Formula  Symmetry  Theory  Result
orthorhombic K3LiO7P2  C222_1  DFT-r2SCAN  me* (DOS) 0.52 m₀; NC (300 K) 9.4e+18 cm^-3; splitting between the lowest and second-lowest conduction bands 0.78 eV; hole effective mass 13 m₀; mdh* 13 m₀; valence band effective density of states Nv at 300 K 1.2e+21 cm^-3
cubic Sc3Ag3Sb4 (scandium silver antimonide)  I-43d  DFT-r2SCAN  me* (DOS) 0.62 m₀; NC (300 K) 1.2e+19 cm^-3; splitting between the lowest and second-lowest conduction bands 0.00 eV; hole effective mass 0.92 m₀; mdh* 4.5 m₀; valence band effective density of states Nv at 300 K 2.4e+20 cm^-3
monoclinic As2MgO7V  P2_1/c  r2SCAN+U  me* (DOS) 6.0 m₀; NC (300 K) 3.7e+20 cm^-3; spacing of the two lowest conduction bands in the spin channel of the CBM 0.00 eV; separation between the spin-up and spin-down conduction band minima 0.65 eV; hole effective mass 16 m₀; mdh* 7.8 m₀
orthorhombic La3CmO7  Cmcm  DFT-r2SCAN  me* (DOS) 3.4 m₀; NC (300 K) 1.6e+20 cm^-3; spacing of the two lowest conduction bands in the spin channel of the CBM 0.00 eV; separation between the spin-up and spin-down conduction band minima 1.92 eV; hole effective mass 1.6 m₀; mdh* 1.1 m₀
tetragonal BCsN2Na2  I4/mmm  DFT-r2SCAN  me* (DOS) 0.58 m₀; NC (300 K) 1.1e+19 cm^-3; splitting between the lowest and second-lowest conduction bands 0.23 eV; hole effective mass 2.7 m₀; mdh* 7.3 m₀; valence band effective density of states Nv at 300 K 5e+20 cm^-3
monoclinic Na2TlPuBr8 (sodium thallium plutonium bromide)  P2/m  r2SCAN+rVV10  me* (DOS) 0.71 m₀; NC (300 K) 1.5e+19 cm^-3; spacing of the two lowest conduction bands in the spin channel of the CBM 0.57 eV; mdh* 20 m₀; valence band effective density of states Nv at 300 K 2.2e+21 cm^-3; splitting between the top valence band and the next same-spin band 0.10 eV
orthorhombic KBa2NpO5 (potassium barium neptunium oxide)  Immm  DFT-r2SCAN  me* (DOS) 26 m₀; NC (300 K) 3.2e+21 cm^-3; spacing of the two lowest conduction bands in the spin channel of the CBM 0.00 eV; hole effective mass 43 m₀; mdh* 12 m₀; valence band effective density of states Nv at 300 K 1e+21 cm^-3
Tl5AsS4Cl2  Amm2  r2SCAN+rVV10  me* (DOS) 0.80 m₀; NC (300 K) 1.8e+19 cm^-3; splitting between the lowest and second-lowest conduction bands 0.65 eV; hole effective mass 0.71 m₀; mdh* 0.76 m₀; valence band effective density of states Nv at 300 K 1.7e+19 cm^-3
Ge2ON2  Imm2  DFT-r2SCAN  me* (DOS) 0.34 m₀; NC (300 K) 4.9e+18 cm^-3; splitting between the lowest and second-lowest conduction bands 1.54 eV; hole effective mass 1.6 m₀; mdh* 1.6 m₀; valence band effective density of states Nv at 300 K 5.3e+19 cm^-3
monoclinic CsZnCl3 (cesium zinc chloride)  C2/m  r2SCAN+rVV10  me* (DOS) 0.45 m₀; NC (300 K) 7.5e+18 cm^-3; splitting between the lowest and second-lowest conduction bands 1.18 eV; hole effective mass 2.4 m₀; mdh* 3.3 m₀; valence band effective density of states Nv at 300 K 1.5e+20 cm^-3
monoclinic Li3NdTb2Se6 (lithium neodymium terbium selenide)  C2/m  DFT-r2SCAN  me* (DOS) 1.1 m₀; NC (300 K) 3e+19 cm^-3; splitting between the lowest and second-lowest conduction bands 0.53 eV; hole effective mass 0.76 m₀; mdh* 1.8 m₀; valence band effective density of states Nv at 300 K 6.2e+19 cm^-3
monoclinic Co3(C4O4)2(OH)2  C2/m  DFT-r2SCAN  me* (DOS) 4.9 m₀; NC (300 K) 2.7e+20 cm^-3; spacing of the two lowest conduction bands in the spin channel of the CBM 0.11 eV; separation between the spin-up and spin-down conduction band minima 1.13 eV; hole effective mass 3.0 m₀; mdh* 3.1 m₀
ZnInAsSe  R3m  r2SCAN+rVV10  me* (DOS) 0.070 m₀; NC (300 K) 4.6e+17 cm^-3; splitting between the lowest and second-lowest conduction bands 1.20 eV; hole effective mass 0.42 m₀; mdh* 1.0 m₀; valence band effective density of states Nv at 300 K 2.6e+19 cm^-3
Fr2KTlCl6  Fm-3m  r2SCAN+rVV10  me* (DOS) 0.60 m₀; NC (300 K) 1.2e+19 cm^-3; splitting between the lowest and second-lowest conduction bands 3.12 eV; hole effective mass 3.8 m₀; mdh* 14 m₀; valence band effective density of states Nv at 300 K 1.3e+21 cm^-3
orthorhombic Li3AgH4 (lithium silver hydride)  Pmn2_1  DFT-r2SCAN  me* (DOS) 0.77 m₀; NC (300 K) 1.7e+19 cm^-3; splitting between the lowest and second-lowest conduction bands 0.23 eV; hole effective mass 0.93 m₀; mdh* 1.3 m₀; valence band effective density of states Nv at 300 K 3.6e+19 cm^-3
hexagonal Sr5V3O13 (strontium vanadium oxide)  P6_3/m  DFT-r2SCAN  me* (DOS) 10 m₀; NC (300 K) 8.3e+20 cm^-3; spacing of the two lowest conduction bands in the spin channel of the CBM 2.38 eV; hole effective mass 13 m₀; mdh* 16 m₀; valence band effective density of states Nv at 300 K 1.6e+21 cm^-3
NaCdPSe4  I-4  r2SCAN+rVV10  me* (DOS) 1.7 m₀; NC (300 K) 5.6e+19 cm^-3; splitting between the lowest and second-lowest conduction bands 1.10 eV; hole effective mass 2.0 m₀; mdh* 3.5 m₀; valence band effective density of states Nv at 300 K 1.6e+20 cm^-3
orthorhombic Sr2NpN3 (strontium neptunium nitride)  Cmc2_1  DFT-r2SCAN  me* (DOS) 6.5 m₀; NC (300 K) 4.2e+20 cm^-3; spacing of the two lowest conduction bands in the spin channel of the CBM 0.00 eV; hole effective mass 1.6 m₀; mdh* 3.3 m₀; valence band effective density of states Nv at 300 K 1.5e+20 cm^-3
orthorhombic BaSrSnO4 (barium strontium tin oxide)  Cmcm  DFT-r2SCAN  me* (DOS) 0.38 m₀; NC (300 K) 5.9e+18 cm^-3; splitting between the lowest and second-lowest conduction bands 1.53 eV; hole effective mass 2.2 m₀; mdh* 5.0 m₀; valence band effective density of states Nv at 300 K 2.8e+20 cm^-3
tetragonal AsBeNaO4  I-4  DFT-r2SCAN  me* (DOS) 0.53 m₀; NC (300 K) 9.6e+18 cm^-3; splitting between the lowest and second-lowest conduction bands 3.59 eV; hole effective mass 3.0 m₀; mdh* 7.9 m₀; valence band effective density of states Nv at 300 K 5.6e+20 cm^-3
trigonal NaTl3Be2F8 (sodium thallium beryllium fluoride)  P-3m1  DFT-r2SCAN  me* (DOS) 1.2 m₀; NC (300 K) 3.4e+19 cm^-3; splitting between the lowest and second-lowest conduction bands 0.95 eV; hole effective mass 2.2 m₀; mdh* 5.6 m₀; valence band effective density of states Nv at 300 K 3.3e+20 cm^-3
trigonal ordered Rb0.5Na0.5SnAs  P3m1  r2SCAN+rVV10  me* (DOS) 0.51 m₀; NC (300 K) 9.2e+18 cm^-3; splitting between the lowest and second-lowest conduction bands 0.68 eV; hole effective mass 0.36 m₀; mdh* 1.2 m₀; valence band effective density of states Nv at 300 K 3.3e+19 cm^-3
cubic IMoS  F-43m  DFT-r2SCAN  me* (DOS) 1.4 m₀; NC (300 K) 4.1e+19 cm^-3; splitting between the lowest and second-lowest conduction bands 0.58 eV; hole effective mass 6.2 m₀; mdh* 10 m₀; valence band effective density of states Nv at 300 K 7.9e+20 cm^-3
orthorhombic InNaS4Si  Cmcm  DFT-r2SCAN  me* (DOS) 0.43 m₀; NC (300 K) 7e+18 cm^-3; splitting between the lowest and second-lowest conduction bands 0.50 eV; hole effective mass 1.6 m₀; mdh* 2.0 m₀; valence band effective density of states Nv at 300 K 7.2e+19 cm^-3
monoclinic CaGa2VO6 (calcium gallium vanadium oxide)  C2/c  r2SCAN+U  me* (DOS) 16 m₀; NC (300 K) 1.6e+21 cm^-3; spacing of the two lowest conduction bands in the spin channel of the CBM 0.00 eV; hole effective mass 22 m₀; mdh* 15 m₀; valence band effective density of states Nv at 300 K 1.5e+21 cm^-3
triclinic O14P4Ru2Tl  P-1  DFT-r2SCAN  me* (DOS) 12 m₀; NC (300 K) 9.8e+20 cm^-3; spacing of the two lowest conduction bands in the spin channel of the CBM 0.00 eV; hole effective mass 4.2 m₀; mdh* 4.5 m₀; valence band effective density of states Nv at 300 K 2.4e+20 cm^-3
monoclinic C17H10N4O5  C2/c  r2SCAN+rVV10  me* (DOS) 9.3 m₀; NC (300 K) 7.1e+20 cm^-3; splitting between the lowest and second-lowest conduction bands 0.06 eV; hole effective mass 13 m₀; mdh* 11 m₀; valence band effective density of states Nv at 300 K 9.3e+20 cm^-3
rhombohedral Ac3BiSn4O14 (actinium bismuth tin oxide)  R-3m  DFT-r2SCAN  me* (DOS) 0.45 m₀; NC (300 K) 7.7e+18 cm^-3; splitting between the lowest and second-lowest conduction bands 1.53 eV; hole effective mass 3.0 m₀; mdh* 10 m₀; valence band effective density of states Nv at 300 K 7.9e+20 cm^-3
orthorhombic indium gallium zinc oxide (ZnInGaO4)  Cmcm  DFT-r2SCAN  me* (DOS) 0.22 m₀; NC (300 K) 2.6e+18 cm^-3; splitting between the lowest and second-lowest conduction bands 4.08 eV; hole effective mass 2.2 m₀; mdh* 3.9 m₀; valence band effective density of states Nv at 300 K 1.9e+20 cm^-3
CaTaWO6  P42nm  r2SCAN+U  me* (DOS) 3.3 m₀; NC (300 K) 1.5e+20 cm^-3; spacing of the two lowest conduction bands in the spin channel of the CBM 0.00 eV; separation between the spin-up and spin-down conduction band minima 0.37 eV; hole effective mass 12 m₀; mdh* 11 m₀
triclinic F7O5V4  P1  r2SCAN+U  me* (DOS) 3.7 m₀; NC (300 K) 1.8e+20 cm^-3; spacing of the two lowest conduction bands in the spin channel of the CBM 0.42 eV; hole effective mass 37 m₀; mdh* 22 m₀; valence band effective density of states Nv at 300 K 2.6e+21 cm^-3
trigonal P2S8Sr3  P-3m1  DFT-r2SCAN  me* (DOS) 0.54 m₀; NC (300 K) 9.9e+18 cm^-3; splitting between the lowest and second-lowest conduction bands 0.59 eV; hole effective mass 0.76 m₀; mdh* 1.6 m₀; valence band effective density of states Nv at 300 K 5e+19 cm^-3